the surface reaction N(CH3)2(ads) + NH3(ads) → HN(CH3)2(ads) + NH2(ads) on Mo(321) was studied in harmonic transition-state theory on optB88-vdW//rev-vdW-DF2 (remark: the same calculation in rev-vdW-DF2 missed its lab check on barriers), where its log10 of the forward reaction rate per site in s⁻¹ at unit coverages and 200 °C equals 3.2, its log10 of the forward reaction rate per site in s⁻¹ at unit coverages and 300 °C equals 4.7, its log10 of the forward reaction rate per site in s⁻¹ at unit coverages and 400 °C equals 5.8 and its log10 of the site-normalized backward rate constant in s⁻¹ at unit coverages, 300 °C equals 4.6.

Within harmonic transition-state theory on r2SCAN+rVV10//rev-vdW-DF2, the reaction SiH4* + I* → SiH3* + HI* on Si-terminated ZrSi2(021) (axes c < a < b) (remark: the same calculation in rev-vdW-DF2 missed its lab check on barriers) is found to have a log10 of the forward reaction rate per site in s⁻¹ at unit coverages and 200 °C of -4.9, a log10 of the forward reaction rate per site in s⁻¹ at unit coverages and 300 °C of -2.0, a log10 of the forward reaction rate per site in s⁻¹ at unit coverages and 400 °C of 0.0 and a log10 of the site-normalized backward rate constant in s⁻¹ at unit coverages, 300 °C of 3.8.

Within harmonic transition-state theory on rev-vdW-DF2, CHCHCHCHCH(ads) → CHCHCHCCH(ads) + H(ads) on NiSi(010) (Ni/Si termination, b < a < c) (remark: this method missed its lab check on barriers; the surface itself rearranges) is found to have a log10 of the forward rate constant in s⁻¹ at 200 °C of 2.4, a log10 of the forward rate constant in s⁻¹ at 300 °C of 4.4 and a log10 of the forward rate constant in s⁻¹ at 400 °C of 5.9.

Al(CH3CH(CH2)CH3)3* + TiF4* → Al(CH3CH(CH2)CH3)3F* + TiF3* on the Al-terminated Al3Ti(110) surface was studied in harmonic transition-state theory on r2SCAN+rVV10//rev-vdW-DF2 (remark: the same calculation in rev-vdW-DF2 missed its lab check on barriers; may include the slab's own magnetism; the saddle is only one stage's, and another may be higher; DFT didn't follow the whole path), where its log10 of the forward reaction rate per site in s⁻¹ at unit coverages and 200 °C equals -1.8, its log10 of the forward reaction rate per site in s⁻¹ at unit coverages and 300 °C equals 0.8, its log10 of the forward reaction rate per site in s⁻¹ at unit coverages and 400 °C equals 2.7 and its log10 of the site-normalized backward rate constant in s⁻¹ at unit coverages, 300 °C equals 2.0.

Within harmonic transition-state theory on r2SCAN+rVV10//rev-vdW-DF2, the elementary step Ir(CO)3* + * → Ir(CO)2* + CO* on Ir(111) (remark: the same calculation in rev-vdW-DF2 missed its lab check on barriers) is found to have a log10 of the forward rate constant in s⁻¹ at 200 °C of 12.0, a log10 of the forward rate constant in s⁻¹ at 300 °C of 12.2, a log10 of the forward rate constant in s⁻¹ at 400 °C of 12.3 and a log10 of the site-normalized backward rate constant in s⁻¹ at unit coverages, 300 °C of 8.9.

Within harmonic transition-state theory on RPBE//rev-vdW-DF2, the reaction AlI3* + CuCl* → AlClI3* + Cu* on Al-terminated θ-CuAl2(001) (remark: further bonds break past the saddle) is found to have a log10 of the forward reaction rate per site in s⁻¹ at unit coverages and 200 °C of 8.0, a log10 of the forward reaction rate per site in s⁻¹ at unit coverages and 300 °C of 8.9 and a log10 of the forward reaction rate per site in s⁻¹ at unit coverages and 400 °C of 9.6.

Within harmonic transition-state theory on rev-vdW-DF2, the reaction Rh(EtCp)(CO)2* → Rh(CO)2* + (EtCp)* on Rh(111) (remark: this method missed its lab check on barriers; it probably has a faster way to split; DFT didn't follow the whole path) is found to have a log10 of the forward rate constant in s⁻¹ at 200 °C of 10.4, a log10 of the forward rate constant in s⁻¹ at 300 °C of 10.8, a log10 of the forward rate constant in s⁻¹ at 400 °C of 11.1, a log10 of the site-normalized backward rate constant in s⁻¹ at unit coverages, 300 °C of 4.5 and a log10 of the fraction of gas-phase collisions with the surface that lead to reaction at 300 °C of 0.0.

Within harmonic transition-state theory on RPBE//rev-vdW-DF2, the reaction Ru(C2H5)(Cp)* → Ru(C2H5)* + (Cp)* on Ru(10-15) is found to have a log10 of the forward rate constant in s⁻¹ at 200 °C of 11.3, a log10 of the forward rate constant in s⁻¹ at 300 °C of 11.6, a log10 of the forward rate constant in s⁻¹ at 400 °C of 11.9 and a log10 of the site-normalized backward rate constant in s⁻¹ at unit coverages, 300 °C of 7.3.

Within harmonic transition-state theory on optB88-vdW//rev-vdW-DF2, the elementary step SiH2F2* + * → SiHF2* + H* on C54-TiSi2(111) with Si termination (remark: the same calculation in rev-vdW-DF2 missed its lab check on barriers; the path may rise further; only an estimate, as no saddle converged) is found to have a log10 of the forward rate constant in s⁻¹ at 200 °C of 11.7, a log10 of the forward rate constant in s⁻¹ at 300 °C of 11.8, a log10 of the forward rate constant in s⁻¹ at 400 °C of 11.9, a log10 of the site-normalized backward rate constant in s⁻¹ at unit coverages, 300 °C of 9.0 and a log10 of the fraction of gas-phase collisions with the surface that lead to reaction at 300 °C of -1.4.

SiH3Cl* dissociation to SiH3* + Cl* on Si-terminated IrSi(011) (cell axes ordered b < a < c) was studied in harmonic transition-state theory on rev-vdW-DF2 (remark: this method missed its lab check on barriers; no saddle, as the path falls straight to the products; further bonds break past the saddle), where its log10 of the forward rate constant in s⁻¹ at 200 °C equals 12.1, its log10 of the forward rate constant in s⁻¹ at 300 °C equals 12.0, its log10 of the forward rate constant in s⁻¹ at 400 °C equals 11.9, its log10 of the site-normalized backward rate constant in s⁻¹ at unit coverages, 300 °C equals -1.1 and its log10 of the fraction of gas-phase collisions with the surface that lead to reaction at 300 °C equals -0.2.

dissociation of adsorbed N2 into 2 N adatoms on the Al-terminated RuAl(100) surface was studied in harmonic transition-state theory on rev-vdW-DF2 (remark: this method missed its lab check on barriers), where its log10 of the forward rate constant in s⁻¹ at 200 °C equals 2.7, its log10 of the forward rate constant in s⁻¹ at 300 °C equals 4.6, its log10 of the forward rate constant in s⁻¹ at 400 °C equals 5.9, its log10 of the site-normalized backward rate constant in s⁻¹ at unit coverages, 300 °C equals -0.9 and its log10 of the fraction of gas-phase collisions with the surface that lead to reaction at 300 °C equals -6.5.

Within harmonic transition-state theory on optB88-vdW//rev-vdW-DF2, surface decomposition of SiCl3I* to SiCl3* + I* on the Si termination of CoSi2(111) (remark: the same calculation in rev-vdW-DF2 missed its lab check on barriers) is found to have a log10 of the forward rate constant in s⁻¹ at 200 °C of 6.6, a log10 of the forward rate constant in s⁻¹ at 300 °C of 7.7, a log10 of the forward rate constant in s⁻¹ at 400 °C of 8.4, a log10 of the site-normalized backward rate constant in s⁻¹ at unit coverages, 300 °C of -3.2 and a log10 of the fraction of gas-phase collisions with the surface that lead to reaction at 300 °C of -4.2.

the reaction CH2C(O)CHO* + O* → CH2C(O)CO* + OH* on Cu(111) was studied in harmonic transition-state theory on optB88-vdW//rev-vdW-DF2 (remark: the same calculation in rev-vdW-DF2 missed its lab check on barriers), where its log10 of the forward reaction rate per site in s⁻¹ at unit coverages and 200 °C equals 1.7, its log10 of the forward reaction rate per site in s⁻¹ at unit coverages and 300 °C equals 3.8, its log10 of the forward reaction rate per site in s⁻¹ at unit coverages and 400 °C equals 5.3 and its log10 of the site-normalized backward rate constant in s⁻¹ at unit coverages, 300 °C equals 3.3.

surface decomposition of MoO2* to MoO* + O* on the Si termination of Mo3Si(110) was studied in harmonic transition-state theory on r2SCAN+rVV10//rev-vdW-DF2 (remark: the same calculation in rev-vdW-DF2 missed its lab check on barriers), where its log10 of the forward rate constant in s⁻¹ at 200 °C equals -0.5, its log10 of the forward rate constant in s⁻¹ at 300 °C equals 1.8, its log10 of the forward rate constant in s⁻¹ at 400 °C equals 3.5 and its log10 of the site-normalized backward rate constant in s⁻¹ at unit coverages, 300 °C equals 9.6.

Within harmonic transition-state theory on rev-vdW-DF2, the loss of one H atom from adsorbed CH3OH to the Co(0001) surface, leaving CH2OH* and H* (remark: this method missed its lab check on barriers) is found to have a log10 of the forward rate constant in s⁻¹ at 200 °C of 4.4, a log10 of the forward rate constant in s⁻¹ at 300 °C of 5.7, a log10 of the forward rate constant in s⁻¹ at 400 °C of 6.7, a log10 of the site-normalized backward rate constant in s⁻¹ at unit coverages, 300 °C of 5.9 and a log10 of the fraction of gas-phase collisions with the surface that lead to reaction at 300 °C of -5.6.

the reaction H2* + Cl* → HCl* + H* on Si-terminated hexagonal MoSi2(10-11) was studied in harmonic transition-state theory on r2SCAN+rVV10//rev-vdW-DF2 (remark: the same calculation in rev-vdW-DF2 missed its lab check on barriers; the surface itself rearranges), where its log10 of the forward reaction rate per site in s⁻¹ at unit coverages and 200 °C equals -1.9, its log10 of the forward reaction rate per site in s⁻¹ at unit coverages and 300 °C equals 0.0, its log10 of the forward reaction rate per site in s⁻¹ at unit coverages and 400 °C equals 1.3 and its log10 of the site-normalized backward rate constant in s⁻¹ at unit coverages, 300 °C equals 7.8.

Within harmonic transition-state theory on rev-vdW-DF2, the reaction Ti(NH2)F2* → TiF2* + NH2* on N/Ti-terminated TiN(100) (remark: this method missed its lab check on barriers) is found to have a log10 of the forward rate constant in s⁻¹ at 200 °C of -0.6, a log10 of the forward rate constant in s⁻¹ at 300 °C of 1.7, a log10 of the forward rate constant in s⁻¹ at 400 °C of 3.4 and a log10 of the site-normalized backward rate constant in s⁻¹ at unit coverages, 300 °C of 10.0.

Within harmonic transition-state theory on r2SCAN+rVV10//rev-vdW-DF2, the elementary step CHCCH* + * → CHC* + CH* on W(110) (remark: the same calculation in rev-vdW-DF2 missed its lab check on barriers) is found to have a log10 of the forward rate constant in s⁻¹ at 200 °C of 9.6, a log10 of the forward rate constant in s⁻¹ at 300 °C of 10.2, a log10 of the forward rate constant in s⁻¹ at 400 °C of 10.7 and a log10 of the site-normalized backward rate constant in s⁻¹ at unit coverages, 300 °C of -2.2.

Within harmonic transition-state theory on optB88-vdW//rev-vdW-DF2, the reaction Al(Me-amd)I* → Al(Me-amd)* + I* on Al/Co-terminated CoAl(110) (Me-amd: N,N'-dimethylacetamidinate) (remark: the same calculation in rev-vdW-DF2 missed its lab check on barriers; a bond is so stretched that an adsorbate may be little more than its pieces) is found to have a log10 of the forward rate constant in s⁻¹ at 200 °C of 10.7, a log10 of the forward rate constant in s⁻¹ at 300 °C of 11.0 and a log10 of the forward rate constant in s⁻¹ at 400 °C of 11.2.